{"formula": "non-crystalline TiSi2O6", "case": "one CH4 molecule, at one cell's bottleneck, in a ring of 4 Ti, 4 Si and 8 O atoms, centred 1.79 Å from the nearest atom of the undisturbed glass, closest contact H to O 2.20 Å", "xc": "r2SCAN+rVV10", "remark": "not checked against measurements; a learned potential made the glass; bonds of the glass change", "permeation energy barrier ΔE_perm (top of the easiest pathway through the glass, with the free gas as zero) [eV]": 1.80, "diffusion barrier (highest point on the lowest-barrier path through the glass, relative to the lowest-energy site) [eV]": 2.15, "change in the permeation barrier due to zero-point motion [eV]": 0.14}